## alpha-PbO2-type CaCl2
derived from first-order quasi-harmonic phonons in HSE06 (with r2SCAN's k-mesh correction) results
thermal expansion mismatch (HSE06 mean αL at 300 K vs. 17 × 10⁻⁶/K): 2.83 ppm/°C